r2SCAN meta-GGA run on alpha-gallium(III) nitride, Be_i–In_Ga center, charge +2, Cs symmetry, local vibrational mode: the highest of 5, mainly a stretch of N-Be finished: ν_harm(¹⁵N) − ν_harm(¹⁴N) for substitution of one N at a distance of 1.63 Å from the defect Be = -7.5 cm^-1